ordered MoSe0.25Te1.75 (space group P3m1, no. 156), neutral point defect H_{i}, 36-atom cell, from the pure elements by LDA (remark: doubtful: it includes the strain energy of another functional's geometry) → formation energy 0.4 eV
ordered In0.25Ga0.75Se (space group P2_1/m, no. 11), neutral point defect V_{In}, 32-atom cell, from the pure elements by MACE-MPA-0+D3(BJ) (machine-learned potential) → formation energy 2.1 eV
MnSe (space group P-3m1, no. 164), neutral point defect V_{Mn}, 36-atom cell, Se-rich by LDA (remark: doubtful: it includes the strain energy of another functional's geometry) → formation energy -0.5 eV
FeSi-type MnSi, neutral point defect V_{Si}, 32-atom cell, Mn-rich by r2SCAN → formation energy 1.4 eV
ZnCd5Te6 (space group P31m, no. 157), neutral point defect V_{Te} (site 1 of 3), 36-atom cell, from the pure elements by PBEsol → formation energy 2.6 eV
W3MoS6Se2 (space group P3m1), neutral W vacancy (site 2 of 3), 36-atom cell, from the pure elements by PBE+D3(BJ) (remark: doubtful) → formation energy 5.3 eV
TaMoN2 (space group P-6m2, no. 187), neutral point defect Mo_{Ta}, 36-atom cell, from the pure elements by PET-OMAD-S (machine-learned potential) → formation energy 1.4 eV
TiMo3N4 (space group P6_3/mmc, no. 194), neutral point defect Mo_{Ti}, 32-atom cell, from the pure elements by PBEsol → formation energy 2.2 eV
ordered Mg0.75Cd0.25F2 (space group Pmmm, no. 47), neutral point defect V_{Mg} (site 3 of 3), 36-atom cell, from the pure elements by PBE (remark: doubtful: it includes the strain energy of another functional's geometry) → formation energy 12.5 eV
In2GaAlO6 (space group R3), neutral Ga-on-In antisite (site 1 of 2), 40-atom cell, from the pure elements by AM05 (remark: doubtful: it includes the strain energy of another functional's geometry) → formation energy -0.4 eV
HfNbS4 (space group P-3m1), neutral S vacancy (next to 3 Hf), 24-atom cell, from the pure elements by PET-OMAD-S (machine-learned potential) (remark: doubtful: it includes the strain energy of another functional's geometry) → formation energy 3.5 eV
ordered AlTe0.5Se0.5 (space group R3m, no. 160), neutral point defect Se_{Te}, 52-atom cell, from the pure elements by LDA (remark: doubtful: it includes the strain energy of another functional's geometry) → formation energy -0.8 eV